First-principles data

crystal; functional; remark; thermochemical threshold energy at 0 K [eV]
reaction Ni(CO)2(N2)(g) + e⁻ → Ni(CO)(N2)⁻(g) + CO⁺(g) + e⁻; PBE0-D3(BJ)//ωB97X-D3(BJ); "not checked against measurements; the double hybrid and the other functionals disagree"; 14.80
gas-phase dissociative electron attachment e⁻ + InBr3(NHMe2) → InBr3⁻ + HNMe2; PBE0-D3(BJ)//ωB97X-D3(BJ); not checked against measurements; -1.05
the gas-phase dissociative ionization e⁻ + TaCl4(OSiH3) → TaCl3(OSiH3) + Cl⁺ + 2 e⁻; PBE0-D3(BJ)//ωB97X-D3(BJ); not checked against measurements; 16.84
gas-phase ion-pair formation e⁻ + AlMe3(OH2) → AlMe3⁻ + H2O⁺ + e⁻; B2GP-PLYP-D3(BJ)//ωB97X-D3(BJ); not checked against measurements; 13.23